Calculated properties

When a Co2Ni(100) slab (space group Cmcm, No. 63) (outermost layer half a layer of Ni, subsurface Co) is calculated with DFT-r2SCAN, the Δz of surface Ni (positive away from the slab center) is -0.09 angstrom.